Computed values

Compound; Space group; Case; measured; Functional; Remark; Result
rhombohedral CsTmS2; R-3m; P atom occupying a S lattice site (P_S); -; r²SCAN+rVV10 with HSE06 band edges; 4f levels left out; "(+3/+2) triple donor level above the valence band 0.44 eV; (+3/+2) triple donor level below the conduction band 2.57 eV; (+2/+1) double donor level above the valence band 0.61 eV; (+2/+1) double donor level below the conduction band 2.39 eV; (+1/0) donor level above the valence band 0.84 eV; (+1/0) donor level below the conduction band 2.17 eV"
SrZr(PO4)2; P-1; Nb on Zr's site; -; r²SCAN with HSE06 band edges; -; "zero-phonon line (ZPL) for hole capture at q = 0 3.40 eV; relaxation energy E_rel (hole capture, initial charge 0) 1.01 eV; mean phonon energy of the q → q + 1 hole-capture transition with q = 0 88 meV; lower limit of the Huang-Rhys parameter for hole capture at q = 0 11.5; classical hole capture barrier (q = 0) 1.40 eV; Eem (radiative h⁺ capture, initial charge 0) 2.38 eV"
trigonal InSiSe3(10-12) slab; P-31m; Se-terminated, with Se, InSi, Se and Se beneath, from the bulk band edges; -; r²SCAN+rVV10; -; E_vac − E_VBM 6.05 eV
BaSbF5; Pbcm; (010) surface, ending in 2 F over Sb, from the bulk band edges; -; HSE06; -; E_vac − E_CBM 1.65 eV
BaHf(PO4)2; P-3m1; O vacancy; -; HSE06; "further charges may be stable; The perfect crystal gains by a distortion that a defect or a carrier set off in another calculation, so it is probably unstable at 0 K, and these numbers are for the undistorted form; From another starting structure this defect rearranged the whole cell, so a lower form exists, its energies are upper limits, and its levels may be wrong"; "(+2/+1) double donor level above the valence band 2.21 eV; (+2/+1) double donor level below the conduction band 4.05 eV; (+1/0) donor level above the valence band 2.73 eV; (+1/0) donor level below the conduction band 3.53 eV"
Mg2NF; I41/amd; -; density 3.07 g/cm³ (tetragonal, X-ray density, powder X-ray diffraction); r2SCAN; -; "E_above_hull 4 meV atom⁻¹; cohesive energy 4.29 eV atom⁻¹; crystallographic density Dx 3.10 g/cm3"
monoclinic ordered ZrSe0.5S1.5(201) slab; C2/m; S-terminated, with S, Zr, S and Zr beneath; -; r²SCAN+rVV10; -; directionally averaged tensile surface stress 0.2 N/m
tetragonal K2FeP2O7(101) slab; P-421m; terminated by half a layer of O, with K, half a layer of O and PO beneath; -; r²SCAN+U; -; "energy separation of unfilled surface states below the conduction-band bottom 0.33 eV; directionally averaged tensile surface stress 0.3 N/m"